DFT results

## Bi5Al2O12 (space group No. 12)
r2SCAN results
elongation ratio of the Wulff shape: 1.03
flatness of the equilibrium crystal shape: 1.18
surface area fraction of the dominant form on the equilibrium crystal shape: 19 %
weighted surface energy of the Wulff shape: 0.507 J m-2
formation energy of a 5-nanometer particle: -1.615 eV per atom
sphericity Ψ of the equilibrium particle shape: 0.93

## Sc2WC2(11-1) (space group No. 15)
r2SCAN results
E_vac − EF: 3.6 eV

## Th3ScN (space group No. 221)
r2SCAN results
theoretical density: 9.81 g/cm³
energy above the lowest-energy combination of other phases: 201 meV atom⁻¹
energy of cohesion: 6.00 eV per atom
electronic DOS g(EF): 1.14 per eV per atom

## TiFeSb (space group F-43m), (110) surface
r2SCAN results
surface energy γ: 1.5 J m-2

## GdYAl4 (space group No. 216)
r2SCAN results
theoretical density: 4.82 g/cm³
energy above the lowest-energy combination of other phases: 3 meV atom⁻¹
energy of cohesion: 4.32 eV per atom
electronic DOS g(EF): 0.40 per eV per atom

## La2Au(001) (space group No. 62)
r2SCAN results
surface energy γ: 0.8 J m-2

## Mn4Pt10ZnGe (space group No. 10)
r2SCAN results
calculated band gap: 0.0 eV

## Sr7CrTi6Ir2O24 (space group Cm)
HSE06 results
calculated band gap: 1.4 eV

## LaGdO2 (space group I41/amd), (100) surface
r2SCAN results
E_vac − EF: 2.9 eV

## LuAlO3 perovskite
HSE06 results
atomic volume: 10 Å³ per atom

## zircon ThGeO4
HSE06 results
calculated band gap: 5.8 eV

## Tl2Hf5N3(01-12) (space group No. 166)
r2SCAN results
surface energy γ: 1.5 J m-2

## CoTi2O5 (space group Cmcm), (023) surface
r2SCAN+U results
E_ads (H2O, metal/metalloid ion site): -0.78 eV
E_ads (CO, metal/metalloid ion site): -0.42 eV
cation-site adsorption energy of CO relative to that of H2O: 0.36 eV

## Cs2Ag2ZrTe4 (space group No. 21)
G0W0 with spin-orbit coupling results
calculated band gap: 2.4 eV

## Ti8In4CN3 (space group No. 164)
r2SCAN results
calculated band gap: 0.0 eV

## NdZnI (space group No. 164)
rev-vdW-DF2 results
theoretical density: 6.11 g/cm³
energy above the lowest-energy combination of other phases: 3 meV atom⁻¹
electronic DOS g(EF): 0.86 per eV per atom

## Pd2B (space group No. 164)
r2SCAN results
net spin moment: 0.0 μB/atom

## ZnNi2O3(O2) (space group No. 12)
r2SCAN results
remark: the magnetic order is undecided
largest site-resolved magnetic moment: 1.18 Bohr magnetons
magnetisation μ0M: 0.27 T
modulus of the electron spin polarization P(EF): 100 %
E(lowest non-FM order) − E(FM): 4 meV per magnetic atom

## Co7Pt (space group No. 225)
r2SCAN results
atomic volume: 12 Å³ per atom

## B2 CsAu
r2SCAN results
theoretical density: 7.02 g/cm³
energy above the lowest-energy combination of other phases: -26 meV atom⁻¹
energy of cohesion: 2.41 eV per atom
measured: density 7.065 g/cm³ (CsCl type)

## β-BiF3
HSE06 results
calculated Eg (direct): 6.27 eV

## CaPd5Ge2(110) (space group No. 71)
r2SCAN results
surface energy γ: 1.2 J m-2

## SmBiOS2 (space group No. 129)
r2SCAN+rVV10 results
remark: 4f moments left out
net spin moment: 0.0 μB/atom

## Ag2CdGeS4 (space group No. 33)
HSE06 results
calculated Eg (direct): 2.04 eV
calculated Eg^SOC: 2.02 eV
measured: band gap 2.32 eV (orthorhombic, Pna2_1)

## Zr5Pb3Te (space group No. 193)
r2SCAN results
G-modulus: 57 GPa
Young's modulus E: 143 GPa

## Y16FeW7O48 (space group P1)
r2SCAN results
theoretical density: 6.31 g/cm³
energy above the lowest-energy combination of other phases: 24 meV atom⁻¹
energy of cohesion: 6.86 eV per atom

## TiMo2Si6 (space group No. 21)
r2SCAN results
average vacancy-set energy: 1.68 eV

## Al2CS (space group No. 122)
r2SCAN+rVV10 results
surface energy of the most stable (001) termination: 1.403 J m-2

## Ga4SnSb2Se (space group No. 121)
r2SCAN results
theoretical density: 5.36 g/cm³
energy above the lowest-energy combination of other phases: 44 meV atom⁻¹
energy of cohesion: 3.03 eV per atom

## antiperovskite Ca3SnO, C incorporated on the O sublattice
a hydrogen-like model (on r2SCAN's band mass) results
remark: a hydrogen-like estimate
acceptor transition level relative to the valence band maximum: 0.00 eV
depth ΔE of the deepest defect level from the closer of Ec and Ev: 0.01 eV

## BiSiTe3 (space group No. 162)
r2SCAN+D4 results
K0: 21 GPa

## FeGaO4 (space group P21/c)
HSE06 results
calculated Eg (direct): 1.13 eV
calculated Eg^SOC: 1.12 eV